Calculated properties

Task: estimate the HSE06 result for substitutional O next to substitutional S in cubic diamond (C) (charge +1, spin 1/2, about Cs symmetry, nucleus: C with 4 C at 1.54 to 1.55 Å, 2.51 Å from the atom with the most spin, mean of 2 alike).
Answer: smallest-magnitude principal component of the carbon-13 HFC tensor 13.2 MHz, A(¹³C) principal value (second largest in magnitude) 13.7 MHz, A(¹³C) principal value (largest in magnitude) 17.9 MHz and core spin-polarisation contribution to the ¹³C Fermi contact term -0.85 MHz